First-principles data

| crystal | case | functional | remark | energy of the transition state less that on the clean surface, both relative to the gas [eV] |
|---|---|---|---|---|
| H loss from adsorbed HCOOH to give HCOO* and H* on Ru(0001) after preadsorption of 1.9 C5H5 per nm² | cell cross-section 1.59 nm^2 | rev-vdW-DF2 | this method missed its lab check on clean surfaces' barriers; the clean surface's cell may differ in width | -0.10 |
| the reaction chd* → cyclo[CH2CHCHCHCHCH]* + H* on Rh(111) precovered with 11.9 H per nm² | 1.01 nm² cell, chd: 1,3-cyclohexadiene | rev-vdW-DF2 | this method missed its lab check on clean surfaces' barriers; the clean surface's value is doubtful | 0.66 |